{"compound": "In5BiSb3As", "space_group": "R3m", "system": "(11-20) surface", "method": "r²SCAN+rVV10", "γ_surf [J/m^2]": 0.46}
{"compound": "tetragonal germanium disulfide", "space_group": "No. 122", "system": "(112) face", "method": "r²SCAN", "γ_surf [J/m^2]": 0.45}